Simulation summary

In₄Ga₃As₃Sb₄ (space group Cm, #8), at 1.5 GPa / r²SCAN / first-shell In bond distance (max.) 2.805 Å / volume strain εV -2.668 %
HfTiPtSe₆ (space group P3m1, #156), +4.5% (0001) biaxial strain / PBE+D3(BJ) / calculated bandgap energy 0.00 eV
In2GaP3 (space group Imm2), +6.75% shear strain between [010] and [001] / GGA-PBEsol (remark: without LO-TO splitting) / ω_max(Γ) 365 cm-1
Pd2CuAl (space group P-6m2), at 4 GPa / GGA-PBE / volume per atom 14.1 Å^3/atom
ScAg₂ (space group I4/mmm, #139) / PW91 / volume per atom 18.8 Å^3/atom
Rb₂O₆BrCl (space group Cm, #8) / PBE0@PBE / calculated bandgap energy 6.25 eV
SrCaO₂ (space group P6̄m2, #187), under uniaxial strain of +2% in the [11̄00] direction / PET-OMAD-S+D3(BJ) (machine-learned potential) / strain energy per atom 2.676 meV atom⁻¹ / uniaxial stress (+ tensile, − compressive) 2.973 GPa
WMoS4 (space group P-3m1) / GFN1-xTB (tight binding) / volume per atom 17.3 Å^3/atom
Mn₃Se₂ (space group P4mm, #99), applied [100]–[001] shear of +2.25% / WC / DOS within ~0.2 eV of EF 0.916 states/eV per atom / near-EF spin polarization -20.17 % / highest spin moment of any atom 3.168 Bohr magnetons
K₂NaCl₃ (space group P3̄m1, #164), -2.4% (0001) biaxial strain / GW (G0W0 from PBE) / calculated bandgap energy 7.93 eV
KBaHfNbO₆ (space group F4̄3m, #216) / MACE-MPA-0 (machine-learned potential) / volume per atom 14.1 Å^3/atom
Li2AgAl (space group Fm-3m) / GGA-PBEsol / lowest ω_opt(Γ) (< 0 if imaginary) 135.6 cm-1